Relaxed structures from a DFT study of Pt on Al's site in YAl3N4 (Cm)

They can include metastable forms and reference structures, such as a clean host or a free molecule. Learned potentials proposed many of the starting structures, and made any amorphous part.

A periodic cell (Al53N72PtY18, atomic moments summing to 0.8 μB), relaxed in r2SCAN with forces of up to 0.15 eV/Å left:
144
Lattice="-6.4205 -3.2708 -10.0826 -5.9223 -11.4476 0.0128 -11.8446 6.5415 0.0256" pbc="T T T"
Y -18.258 -0.002 -10.05
Y -18.172 -9.764 -9.983
Y -18.162 -6.596 -9.961
Y -18.253 -3.291 -10.045
N -15.317 -10.012 -8.806
N -15.317 -6.331 -8.781
N -12.189 -13.087 -8.732
N -12.179 -9.815 -8.746
N -12.185 -6.543 -8.742
N -18.114 -4.924 -8.682
N -12.207 -3.265 -8.735
N -18.118 -1.642 -8.707
N -12.203 0.018 -8.709
N -18.108 1.639 -8.709
N -9.523 -8.178 -8.604
N -21.364 -4.902 -8.568
N -9.529 -4.911 -8.61
N -15.45 -3.24 -8.607
N -9.536 -1.658 -8.627
N -15.447 0.008 -8.593
N -21.33 -8.17 -8.545
N -18.061 -8.194 -8.478
Al -10.493 -9.807 -8.001
Al -22.331 -6.532 -7.952
Al -10.497 -6.547 -8
Al -16.39 -4.881 -7.969
Al -10.5 -3.281 -7.996
Al -16.411 -1.623 -7.967
Al -10.479 -0.018 -8
Al -16.403 1.639 -7.96
Al -13.692 -9.864 -7.688
Pt -16.217 -8.248 -7.693
Al -13.697 -6.494 -7.678
Al -19.612 -4.899 -7.582
Al -7.756 -4.908 -7.633
Al -13.688 -3.262 -7.621
Al -19.603 -1.633 -7.603
Al -7.764 -1.647 -7.647
Al -13.693 -0.001 -7.596
Al -19.614 -8.175 -7.46
N -13.578 -11.458 -6.653
N -13.729 -8.184 -6.735
N -7.643 -3.272 -6.656
N -7.645 -6.54 -6.643
N -13.576 -4.899 -6.633
N -19.481 -3.259 -6.607
N -13.561 -1.641 -6.624
N -13.609 1.596 -6.559
N -19.526 -6.495 -6.548
N -11.118 -9.789 -6.14
N -11.121 -6.562 -6.136
N -16.971 -4.893 -6.084
N -11.067 -3.28 -6.126
N -16.973 -1.626 -6.097
N -5.159 -1.624 -6.136
N -11.071 -0.002 -6.112
N -16.999 1.641 -6.106
N -17.179 -8.155 -5.814
Al -11.973 -11.44 -5.621
Al -12.02 -8.177 -5.632
Al -6.032 -6.542 -5.617
Al -11.965 -4.904 -5.608
Al -17.865 -3.258 -5.582
Al -6.038 -3.266 -5.628
Al -11.949 -1.643 -5.598
Al -17.927 -6.47 -5.5
Al -12.007 1.591 -5.517
Y -9.175 -9.816 -5.059
Y -9.175 -6.541 -5.061
Y -15.12 -8.149 -4.971
Y -15.041 -4.895 -4.99
Y -9.139 -3.263 -5.045
Y -15.045 -1.643 -4.997
Y -3.266 -1.628 -4.999
Y -9.14 0.021 -5.041
Y -15.11 1.626 -4.964
N -8.999 -11.419 -3.675
N -8.995 -8.18 -3.721
N -8.99 -4.91 -3.712
N -8.998 -1.623 -3.705
N -9 1.645 -3.676
N -12.264 -8.171 -3.589
N -14.899 -6.522 -3.627
N -6.306 -6.547 -3.582
N -12.237 -4.903 -3.565
N -14.884 -3.268 -3.63
N -6.314 -3.263 -3.592
N -12.239 -1.632 -3.553
N -14.909 -0.018 -3.639
N -6.323 0.017 -3.599
N -14.906 3.275 -3.642
N -18.174 -6.503 -3.473
N -18.144 -3.275 -3.544
N -12.255 1.617 -3.493
Al -7.279 -8.191 -2.986
Al -7.276 -4.909 -2.98
Al -7.281 -1.614 -2.981
Al -7.299 -11.428 -2.926
Al -13.186 -6.53 -2.903
Al -13.174 -3.267 -2.891
Al -13.209 -0.009 -2.894
Al -7.291 1.648 -2.949
Al -13.207 3.276 -2.902
Al -10.482 -8.174 -2.605
Al -10.472 -4.902 -2.597
Al -4.554 -3.268 -2.572
Al -10.474 -1.628 -2.581
Al -4.564 0.015 -2.586
Al -10.474 1.639 -2.55
Al -16.39 -6.521 -2.525
Al -16.377 -3.27 -2.538
Al -16.391 -0.016 -2.536
N -10.367 -9.797 -1.601
N -10.361 -6.543 -1.62
N -4.428 -4.908 -1.592
N -10.356 -3.268 -1.604
N -4.434 -1.625 -1.601
N -10.346 0 -1.581
N -10.329 3.285 -1.57
N -16.227 -4.893 -1.533
N -16.247 -1.647 -1.544
N -7.835 -8.21 -1.149
N -7.842 -4.903 -1.134
N -7.832 -1.599 -1.141
N -1.938 0.005 -1.079
N -7.844 1.65 -1.08
N -13.697 -6.53 -1.011
N -13.686 -3.272 -0.999
N -13.768 -0.004 -1.03
N -13.775 3.273 -1.039
Al -8.708 -6.568 -0.656
Al -8.745 -9.81 -0.583
Al -2.813 -4.908 -0.558
Al -8.707 -3.241 -0.639
Al -2.82 -1.633 -0.567
Al -8.727 0.013 -0.575
Al -14.613 -4.897 -0.509
Al -14.632 -1.647 -0.512
Al -8.71 3.291 -0.543
Y -5.942 -8.182 -0.004
Y -5.945 -4.909 -0.001
Y -5.944 -1.63 0.001
Y -5.926 1.655 0.012
Y -11.847 6.537 0.019

A periodic cell (Al53N72PtY18, charge +2, atomic moments summing to 0.8 μB), relaxed in r2SCAN with forces of up to 0.22 eV/Å left:
144
Lattice="-6.4205 -3.2708 -10.0826 -5.9223 -11.4476 0.0128 -11.8446 6.5415 0.0256" pbc="T T T"
Y -18.197 -9.649 -9.848
Y -18.171 -6.697 -9.816
N -12.2 -3.222 -8.755
N -12.183 -13.106 -8.74
N -15.304 -10.116 -8.724
N -12.174 -9.809 -8.742
N -12.163 -6.523 -8.734
N -15.295 -6.233 -8.726
N -18.108 -4.963 -8.696
N -18.126 -1.675 -8.736
N -12.205 0.071 -8.73
N -18.109 1.625 -8.73
N -21.309 -8.183 -8.579
N -9.52 -8.178 -8.617
N -21.371 -4.896 -8.59
N -9.52 -4.915 -8.626
N -15.448 -3.216 -8.616
N -9.522 -1.683 -8.623
N -15.457 -0.006 -8.628
Pt -15.917 -8.173 -8.547
Al -10.486 -9.796 -7.996
Al -22.342 -6.509 -7.954
Al -10.47 -6.54 -7.99
Al -16.376 -4.809 -7.967
Al -10.491 -3.288 -8.002
Al -16.426 -1.627 -7.985
Al -10.475 -0.096 -7.996
Al -16.424 1.596 -7.97
Al -13.597 -9.872 -7.59
N -17.581 -8.19 -7.578
Al -13.585 -6.471 -7.584
Al -19.654 -4.868 -7.621
Al -7.756 -4.916 -7.643
Al -13.669 -3.245 -7.629
Al -7.751 -1.669 -7.638
Al -19.606 -1.639 -7.62
Al -13.738 -0.031 -7.637
Al -19.798 -8.179 -7.382
N -13.553 -11.489 -6.624
N -13.592 -8.172 -6.64
N -7.652 -6.554 -6.647
N -19.568 -6.489 -6.613
N -13.546 -4.858 -6.603
N -19.477 -3.272 -6.619
N -7.646 -3.291 -6.647
N -13.553 -1.624 -6.633
N -13.661 1.584 -6.617
N -17.404 -8.179 -6.198
N -11.085 -9.806 -6.131
N -11.081 -6.54 -6.117
N -16.959 -4.9 -6.102
N -11.044 -3.27 -6.123
N -16.969 -1.633 -6.108
N -5.151 -1.645 -6.141
N -11.069 -0.004 -6.134
N -17.005 1.623 -6.121
Al -11.95 -11.451 -5.602
Al -11.971 -8.171 -5.58
Al -6.04 -6.556 -5.624
Al -11.933 -4.889 -5.58
Al -17.866 -3.251 -5.588
Al -6.041 -3.283 -5.634
Al -11.943 -1.658 -5.599
Al -17.989 -6.398 -5.54
Al -12.077 1.497 -5.548
Y -15.266 -8.154 -5.203
Y -9.157 -9.783 -5.045
Y -9.152 -6.519 -5.022
Y -15.018 -4.901 -4.972
Y -9.126 -3.289 -5.015
Y -15.036 -1.667 -5
Y -3.28 -1.607 -4.993
Y -9.131 -0.012 -5.035
Y -15.142 1.599 -4.96
N -9.009 1.726 -3.802
N -8.993 -11.406 -3.678
N -9.005 -8.156 -3.681
N -14.887 -6.63 -3.727
N -9.007 -1.645 -3.678
N -14.919 3.27 -3.671
N -12.21 -8.179 -3.563
N -18.163 -6.531 -3.571
N -6.313 -6.547 -3.571
N -9.019 -4.909 -3.618
N -18.14 -3.275 -3.558
N -14.858 -3.277 -3.61
N -6.323 -3.276 -3.586
N -12.232 -1.634 -3.563
N -14.905 -0.038 -3.647
N -6.331 0.011 -3.607
N -12.248 1.635 -3.581
N -12.236 -4.914 -3.542
Al -7.279 -8.189 -2.974
Al -7.277 -1.619 -2.976
Al -7.303 1.677 -3.012
Al -13.175 -6.578 -2.926
Al -19.134 -4.883 -2.918
Al -7.282 -4.912 -2.943
Al -13.148 -3.272 -2.868
Al -13.202 -0.02 -2.916
Al -13.219 3.269 -2.939
Al -10.492 -8.184 -2.562
Al -16.359 -6.551 -2.584
Al -16.373 -3.276 -2.552
Al -4.558 -3.276 -2.576
Al -10.496 -1.623 -2.574
Al -4.564 0.014 -2.583
Al -10.439 1.667 -2.606
Al -10.513 -4.91 -2.523
Al -16.388 -0.031 -2.536
N -10.348 -9.821 -1.582
N -16.205 -4.927 -1.586
N -4.423 -4.92 -1.604
N -4.428 -1.634 -1.615
N -10.34 0.038 -1.63
N -10.331 3.289 -1.603
N -10.431 -6.571 -1.5
N -10.437 -3.232 -1.507
N -16.239 -1.665 -1.545
N -7.83 -8.219 -1.133
N -7.876 -4.903 -1.051
N -7.83 -1.589 -1.135
N -13.75 -0.005 -1.052
N -1.909 -0.014 -1.098
N -7.855 1.657 -1.141
N -13.763 3.264 -1.076
N -13.658 -6.54 -1.015
N -13.638 -3.284 -0.963
Al -8.73 -9.838 -0.574
Al -8.731 -6.619 -0.634
Al -14.598 -4.912 -0.568
Al -8.73 -3.188 -0.641
Al -2.809 -1.643 -0.581
Al -8.725 0.034 -0.607
Al -8.711 3.29 -0.58
Al -14.618 -1.653 -0.524
Al -14.647 1.628 -0.545
Y -5.929 -8.183 0.004
Y -17.746 -4.926 0.006
Y -5.92 -4.893 0.013
Y -5.927 -1.613 0.002
Y -11.814 -0.051 -0.002
Y -5.942 1.693 -0.028
Y -11.834 3.25 0.008

A periodic cell (Al26N36PtY9, charge +3), relaxed in r2SCAN with forces of up to 0.68 eV/Å left:
72
Lattice="0 -9.8123 0 9.1326 0 5.0285 -8.6343 -4.9061 5.0669" pbc="T T T"
N 0.111 -8.152 1.313
N 0.109 -4.946 1.342
N 0.122 -1.627 1.297
Al 1.795 -8.135 2.069
Al 1.808 -4.922 2.079
Al 1.805 -1.688 2.051
Al -1.372 -8.193 2.431
Al -1.381 -4.972 2.428
Al -1.392 -1.605 2.374
Al 4.217 -9.825 2.682
N 4.704 -8.195 3.339
N -1.406 -3.274 3.329
N -1.216 -9.829 3.39
N 4.628 -1.628 3.426
N -1.3 -6.595 3.529
N 4.638 -4.898 3.457
N 1.309 -8.207 3.921
N 1.191 -4.91 3.94
N 7.154 -3.305 3.944
N 1.239 -1.659 3.882
N -4.62 -9.815 3.958
N -4.76 -3.304 3.966
N -4.472 -6.585 4.091
N 7.044 -9.872 4.155
Al 0.292 -3.252 4.159
Al 0.384 -9.833 4.413
Al 0.395 -6.612 4.41
Al -5.487 -8.196 4.531
Al 6.271 -8.169 4.485
Al 6.26 -4.939 4.471
Al 6.22 -1.713 4.528
Al -5.513 -11.341 4.603
Al -5.471 -5.06 4.596
Y -2.808 -12.987 5.038
Y -2.702 -9.626 4.972
Y 9.111 -3.293 5.017
Y 3.222 -8.169 5.077
Y 3.122 -4.951 5.083
Y 3.098 -1.718 5.093
Y -2.59 -6.288 5.281
N -0.311 -12.861 6.065
N -1.028 -4.114 6.193
N -2.703 -11.319 6.307
N 3.328 -9.848 6.354
N -2.578 -8.043 6.411
N 3.433 -6.565 6.444
N 3.513 -3.337 6.378
N -5.852 -11.438 6.548
N 0.081 -9.853 6.514
N -5.845 -8.203 6.53
N 5.999 -8.199 6.486
N 0.316 -6.846 6.467
N 6.066 -4.982 6.48
N -5.838 -4.928 6.533
N 5.999 -1.654 6.487
Al -1.027 -11.291 7.106
Al 5.034 -9.842 7.106
Al 5.226 -3.33 7.071
Al -0.869 -8.268 7.151
Al 5.123 -6.57 7.185
Pt -0.796 -5.417 7.428
Al -4.127 -11.391 7.49
Al 1.895 -9.844 7.522
Al -4.106 -8.189 7.503
Al 1.98 -6.626 7.557
Al 2.664 -3.324 7.954
N 2.078 -11.468 8.527
N 2.047 -8.232 8.535
N 2.128 -5.004 8.56
N -1.496 -11.479 8.942
Y 0.463 -11.446 10.024
Y 0.497 -4.891 10.051

A periodic cell (Al53N72PtY18, charge -1), relaxed in r2SCAN with forces of up to 0.10 eV/Å left:
144
Lattice="-6.4205 -3.2708 -10.0826 -5.9223 -11.4476 0.0128 -11.8446 6.5415 0.0256" pbc="T T T"
Y -12.401 -11.454 -10.065
Y -18.239 -3.33 -10.056
Y -18.115 -9.903 -10.026
Y -24.154 -8.185 -10.039
Y -12.406 -8.198 -10.033
Y -12.405 -4.966 -10.043
Y -18.234 -0.026 -10.047
Y -18.12 -6.654 -9.947
N -15.655 -10.141 -9.065
N -12.024 -9.839 -8.759
N -15.18 -6.225 -8.789
N -12.174 -13.079 -8.712
N -12.106 -6.586 -8.693
N -18.064 -4.957 -8.682
N -12.195 -3.322 -8.719
N -18.101 -1.684 -8.719
N -12.324 -0.133 -8.733
N -18.111 1.623 -8.714
N -18.247 -8.29 -8.57
N -21.388 -8.186 -8.552
N -9.443 -8.183 -8.581
N -21.299 -4.935 -8.564
N -9.493 -4.918 -8.583
N -15.425 -3.216 -8.623
N -9.52 -1.684 -8.588
N -15.487 -0.008 -8.604
Al -10.332 -9.826 -8.061
Al -10.429 -6.555 -7.959
Al -16.309 -4.904 -8.007
Al -10.492 -3.303 -7.983
Al -16.401 -1.65 -7.974
Al -10.591 -0.076 -8.031
Al -16.413 1.618 -7.957
Al -22.313 -6.545 -7.935
Pt -16.47 -8.847 -7.81
Al -13.666 -6.517 -7.662
Al -19.558 -4.941 -7.585
Al -7.736 -4.912 -7.624
Al -13.683 -3.293 -7.608
Al -19.55 -1.652 -7.587
Al -7.746 -1.648 -7.627
Al -13.753 -0.049 -7.595
Al -19.692 -8.224 -7.485
Al -12.927 -9.817 -7.206
N -13.459 -11.496 -6.577
N -13.454 -8.136 -6.601
N -7.604 -6.554 -6.649
N -19.527 -6.531 -6.57
N -13.534 -4.919 -6.603
N -19.475 -3.293 -6.596
N -7.602 -3.278 -6.64
N -13.602 -1.688 -6.594
N -13.667 1.552 -6.554
N -11.192 -9.818 -6.165
N -10.984 -6.512 -6.075
N -16.944 -4.92 -6.096
N -11.063 -3.279 -6.116
N -16.979 -1.654 -6.1
N -5.085 -1.671 -6.097
N -11.131 -0.066 -6.111
N -16.985 1.618 -6.098
N -17.21 -8.184 -5.878
Al -11.929 -4.899 -5.588
Al -17.85 -3.299 -5.581
Al -6.007 -3.292 -5.604
Al -11.98 -1.675 -5.581
Al -17.849 -0.018 -5.592
Al -12.027 1.58 -5.566
Al -11.915 -11.56 -5.488
Al -11.918 -8.057 -5.493
Al -17.911 -6.512 -5.548
Y -15.141 -8.136 -5.151
Y -9.209 -9.844 -5.089
Y -9.129 -3.228 -5.061
Y -9.174 0.049 -5.118
Y -9.061 -6.522 -5.008
Y -15.016 -4.897 -4.983
Y -3.187 -1.653 -4.963
Y -15.07 -1.65 -4.971
Y -15.112 1.617 -4.926
N -9.005 1.689 -3.768
N -8.992 -11.411 -3.665
N -8.976 -8.232 -3.749
N -14.891 -6.575 -3.681
N -8.96 -4.848 -3.719
N -8.989 -1.566 -3.742
N -12.217 -8.173 -3.552
N -6.314 -6.553 -3.583
N -12.243 -4.891 -3.571
N -14.881 -3.272 -3.609
N -6.291 -3.252 -3.579
N -14.921 -0.028 -3.605
N -6.283 0.015 -3.561
N -14.906 3.261 -3.596
N -18.184 -6.516 -3.489
N -18.12 -3.295 -3.542
N -12.245 -1.641 -3.54
N -12.267 1.606 -3.497
Al -7.261 -8.227 -2.997
Al -7.261 -4.877 -2.966
Al -7.283 -1.597 -2.984
Al -7.312 1.666 -2.989
Al -13.186 -6.539 -2.911
Al -19.128 -4.894 -2.891
Al -13.169 -3.269 -2.876
Al -13.206 -0.014 -2.888
Al -13.192 3.262 -2.888
Al -10.457 -8.188 -2.616
Al -16.376 -6.544 -2.561
Al -10.469 -4.868 -2.628
Al -10.46 -1.614 -2.596
Al -10.462 1.653 -2.598
Al -16.37 -3.289 -2.521
Al -4.55 -3.26 -2.529
Al -16.397 -0.022 -2.5
Al -4.535 0.013 -2.545
N -10.361 -6.523 -1.744
N -10.345 -9.786 -1.577
N -10.336 -3.247 -1.616
N -10.349 0.02 -1.609
N -10.332 3.28 -1.589
N -16.21 -4.923 -1.546
N -4.45 -4.91 -1.545
N -16.264 -1.666 -1.511
N -4.432 -1.617 -1.547
N -7.833 -8.214 -1.182
N -7.828 -1.573 -1.179
N -7.843 -4.893 -1.142
N -1.919 0.006 -1.062
N -7.871 1.653 -1.132
N -13.694 -6.542 -1.03
N -13.668 -3.282 -0.985
N -13.773 -0.012 -1.019
N -13.765 3.267 -1.018
Al -8.742 -6.566 -0.757
Al -8.739 -9.801 -0.558
Al -8.698 -3.213 -0.602
Al -8.736 0.016 -0.604
Al -8.712 3.288 -0.56
Al -14.591 -4.918 -0.502
Al -2.807 -4.911 -0.541
Al -14.62 -1.672 -0.508
Al -2.808 -1.634 -0.53
Y -5.968 1.552 -0.028

A periodic cell (Al53N72PtY18, charge -3), relaxed in r2SCAN with forces of up to 0.18 eV/Å left:
144
Lattice="-6.4205 -3.2708 -10.0826 -5.9223 -11.4476 0.0128 -11.8446 6.5415 0.0256" pbc="T T T"
Y -18.046 -9.828 -9.975
Y -24.006 -8.189 -10.025
Y -17.965 -6.64 -9.893
N -19.107 -8.223 -9.171
N -15.28 -10.167 -8.95
N -15.282 -6.234 -8.83
N -12.262 -13.048 -8.738
N -12.182 -9.808 -8.725
N -12.159 -6.539 -8.75
N -18.096 -4.923 -8.658
N -12.222 -3.284 -8.748
N -18.126 -1.675 -8.739
N -12.256 -0.077 -8.708
N -18.177 1.578 -8.727
N -9.51 -8.185 -8.615
N -21.378 -4.913 -8.576
N -9.533 -4.917 -8.616
N -15.447 -3.209 -8.634
N -9.558 -1.697 -8.615
N -15.485 0.004 -8.605
N -21.633 -8.175 -8.454
Al -10.578 -13.057 -7.954
Al -10.489 -9.817 -7.995
Al -10.479 -6.549 -7.998
Al -16.338 -4.876 -7.995
Al -10.519 -3.294 -8.002
Al -16.417 -1.63 -7.991
Al -10.526 -0.02 -7.985
Al -16.494 1.607 -7.942
Al -13.755 -9.81 -7.682
Al -13.719 -6.519 -7.708
Al -7.811 -1.635 -7.653
Pt -16.305 -8.892 -7.629
Al -19.837 -8.196 -7.566
Al -19.614 -4.938 -7.61
Al -7.788 -4.92 -7.645
Al -13.702 -3.276 -7.634
Al -19.592 -1.658 -7.614
Al -13.732 -0.019 -7.618
N -13.493 -8.142 -6.689
N -7.641 -6.563 -6.651
N -7.643 -3.28 -6.657
N -13.583 -11.445 -6.643
N -19.526 -6.541 -6.587
N -13.564 -4.913 -6.646
N -19.464 -3.289 -6.62
N -13.61 -1.672 -6.615
N -13.638 1.602 -6.612
N -11.039 -9.82 -6.134
N -11.027 -6.539 -6.139
N -16.941 -4.91 -6.101
N -11.083 -3.303 -6.142
N -16.988 -1.641 -6.122
N -5.178 -1.612 -6.114
N -11.14 -0.108 -6.091
N -17.018 1.616 -6.084
N -17.177 -8.16 -5.857
Al -11.976 -11.422 -5.62
Al -11.926 -8.175 -5.645
Al -6.033 -6.561 -5.616
Al -11.948 -4.93 -5.625
Al -17.843 -3.294 -5.601
Al -6.038 -3.267 -5.626
Al -11.989 -1.691 -5.588
Al -11.988 1.598 -5.643
Al -17.905 -6.511 -5.548
Y -9.119 -9.843 -5.053
Y -15.084 -8.141 -5.138
Y -9.156 -3.233 -5.068
Y -9.199 0.055 -5.093
Y -9.124 -6.543 -5.039
Y -15.013 -4.898 -4.995
Y -15.076 -1.651 -4.992
Y -3.249 -1.625 -5.02
Y -15.09 1.624 -4.981
N -8.952 -1.581 -3.755
N -8.929 -11.446 -3.659
N -8.925 -8.206 -3.735
N -14.833 -6.563 -3.7
N -8.918 -4.874 -3.746
N -14.873 -0.012 -3.65
N -8.964 1.691 -3.741
N -14.871 3.281 -3.66
N -12.17 -8.195 -3.606
N -6.263 -6.555 -3.588
N -12.188 -4.909 -3.594
N -18.074 -3.294 -3.555
N -14.817 -3.265 -3.646
N -6.261 -3.247 -3.597
N -12.2 -1.639 -3.563
N -6.266 0.031 -3.603
N -18.119 -6.511 -3.478
N -12.233 1.611 -3.506
Al -7.209 -8.225 -3.005
Al -7.223 -4.887 -2.99
Al -7.246 -1.586 -3.019
Al -7.265 1.662 -2.995
Al -13.131 -6.573 -2.935
Al -19.064 -4.908 -2.888
Al -13.116 -3.255 -2.88
Al -13.165 -0.005 -2.915
Al -13.155 3.277 -2.93
Al -10.423 -8.187 -2.622
Al -10.423 -4.89 -2.634
Al -4.503 -3.256 -2.569
Al -10.427 -1.62 -2.612
Al -4.51 0.015 -2.588
Al -10.436 1.662 -2.607
Al -16.271 -6.518 -2.535
Al -16.264 -3.308 -2.505
Al -16.345 -0.02 -2.535
N -10.288 -6.532 -1.706
N -10.285 -3.261 -1.663
N -10.286 -9.803 -1.601
N -4.394 -4.905 -1.599
N -4.379 -1.614 -1.589
N -10.312 0.014 -1.619
N -10.281 3.278 -1.594
N -16.062 -4.914 -1.524
N -16.201 -1.651 -1.548
N -7.772 -8.231 -1.193
N -7.781 -4.894 -1.154
N -7.787 -1.578 -1.198
N -13.595 -6.651 -1.093
N -7.813 1.625 -1.118
N -13.75 3.274 -1.054
N -13.555 -3.168 -1.033
N -13.74 0.017 -1.041
N -1.821 -0.003 -1.049
Al -8.657 -6.584 -0.726
Al -8.67 -9.824 -0.568
Al -8.654 -3.214 -0.642
Al -2.756 -1.619 -0.556
Al -8.698 0.011 -0.608
Al -8.655 3.279 -0.587
Al -14.568 -1.657 -0.531
Al -14.622 1.636 -0.538
Al -14.24 -4.912 -0.308
Y -5.915 -8.158 -0.005
Y -5.904 -4.91 0.013
Y -5.931 -1.645 -0.012
Y -11.799 -0.069 0.009
Y -5.894 1.623 -0.029
Y -11.799 3.237 -0.009

A periodic cell (Al26N36PtY9, charge -3), relaxed in r2SCAN with forces of up to 0.24 eV/Å left:
72
Lattice="0 -9.8123 0 9.1326 0 5.0285 -8.6343 -4.9061 5.0669" pbc="T T T"
N 0.099 -8.222 1.265
N 0.17 -4.895 1.273
N 0.098 -1.569 1.265
N 2.729 -9.8 1.533
Al 1.797 -8.206 2.039
Al 1.884 -4.893 2.014
Al 1.796 -1.581 2.04
Al -1.346 -8.172 2.426
Al -1.302 -4.894 2.416
Al -1.347 -1.615 2.426
Al 4.451 -9.8 2.559
N -1.165 -6.521 3.364
N -1.167 -3.265 3.364
N -1.239 -9.8 3.455
N 4.611 -8.125 3.533
N 4.669 -4.892 3.471
N 4.608 -1.659 3.533
N 1.372 -4.892 3.818
N 1.261 -8.191 3.865
N 1.262 -1.594 3.865
N -4.51 -13.036 4.037
N -4.633 -9.8 3.994
N -4.509 -6.567 4.033
N 7.176 -6.525 3.985
N 7.176 -3.257 3.983
N 6.96 -9.801 4.266
Al 0.381 -9.799 4.433
Al 0.433 -6.525 4.4
Al 0.431 -3.261 4.4
Al -5.467 -11.463 4.509
Al 6.239 -8.169 4.549
Al -5.467 -8.138 4.51
Al 6.292 -4.892 4.496
Al 6.236 -1.619 4.549
Al -5.326 -4.897 4.659
Y 3.091 -11.466 5.107
Y -2.728 -9.801 5.083
Y 3.093 -8.144 5.105
Y 3.174 -4.898 5.099
Y -2.522 -6.508 5.153
Y -2.517 -3.283 5.159
N -3.134 -4.897 6.225
N 0.292 -12.635 6.361
N 3.357 -9.804 6.404
N 0.299 -6.959 6.363
N 3.434 -6.525 6.43
N 3.431 -3.271 6.434
N -5.826 -11.453 6.507
N -2.594 -11.408 6.47
N -2.592 -8.192 6.468
N -5.825 -8.146 6.507
Pt 0.02 -4.89 6.518
N 6.056 -4.894 6.522
N 0.112 -9.798 6.563
N 6.001 -8.141 6.595
N 6.002 -1.648 6.594
Al 5.067 -9.801 7.149
Al -0.869 -11.373 7.17
Al -0.867 -8.22 7.168
Al 5.109 -6.526 7.205
Al 5.108 -3.263 7.209
Al 1.899 -9.801 7.544
Al 1.938 -6.507 7.514
Al 1.931 -3.288 7.514
Al -4.087 -11.45 7.554
Al -4.085 -8.149 7.553
N 2.058 -11.446 8.516
N 2.058 -8.159 8.518
N 2.185 -4.899 8.589
Y 0.388 -4.893 9.896
Y 0.503 -11.461 10.065
Y 0.502 -8.145 10.066

A periodic cell (Al26N36PtY9, charge -2, atomic moments summing to 0.8 μB), relaxed in r2SCAN with forces of up to 0.20 eV/Å left:
72
Lattice="0 -9.8123 0 9.1326 0 5.0285 -8.6343 -4.9061 5.0669" pbc="T T T"
N 0.072 -8.219 1.229
N 0.151 -4.969 1.242
N 0.087 -1.587 1.251
N 2.628 -9.825 1.626
Al 1.847 -4.921 2.011
Al 1.741 -8.217 2.055
Al 1.755 -1.615 2.065
Al -1.359 -8.209 2.401
Al -1.323 -4.972 2.375
Al -1.371 -1.609 2.374
Al 4.388 -9.767 2.526
Al 4.49 -6.498 2.486
N -1.297 -3.307 3.252
N -1.227 -9.839 3.436
N -1.197 -6.579 3.383
N 4.621 -8.117 3.485
N 4.613 -4.857 3.501
N 4.622 -1.607 3.485
N 1.282 -4.913 3.801
N -4.643 -13.006 3.929
N 1.25 -8.212 3.899
N 7.116 -6.519 3.919
N 1.229 -1.67 3.908
N -4.625 -9.801 3.979
N -4.411 -6.67 4.048
N 7.176 -3.267 3.995
N 7.009 -9.791 4.158
Al 0.302 -3.293 4.287
Al 0.376 -9.843 4.441
Al 0.421 -6.565 4.378
Al -5.458 -8.16 4.516
Al 6.238 -8.182 4.501
Al 6.255 -4.898 4.493
Al 6.257 -1.594 4.494
Al -5.447 -11.371 4.604
Al -5.141 -5.006 4.865
Y -2.725 -9.627 5.033
Y -2.599 -12.968 5.093
Y 3.129 -8.18 5.088
Y 3.089 -4.921 5.111
Y 3.117 -1.711 5.081
Y -2.439 -6.394 5.236
N -3.517 -4.783 5.973
N -0.333 -12.724 6.1
N -2.75 -11.258 6.384
N 3.35 -9.856 6.378
N 0.311 -6.842 6.426
N 3.45 -6.561 6.424
N 3.55 -3.316 6.389
N -5.858 -11.464 6.536
N -5.847 -8.17 6.51
N 6.004 -8.186 6.547
N -2.558 -8.095 6.51
N 6.076 -4.959 6.494
Pt 0.001 -4.795 6.514
N 6.02 -1.625 6.521
N 0.097 -9.82 6.567
Al -1.04 -11.319 7.125
Al 5.061 -9.823 7.126
Al 5.262 -3.284 7.115
Al -0.837 -8.2 7.204
Al 5.133 -6.579 7.207
Al 1.913 -9.863 7.536
Al -4.094 -8.132 7.552
Al 2.033 -6.573 7.584
Al 2.776 -3.372 8.014
N 2.117 -11.488 8.538
N 2.06 -8.226 8.521
N 2.333 -5.038 8.687
Y 0.441 -4.91 9.869
Y 0.462 -11.496 9.979
Y 0.498 -8.182 10.08
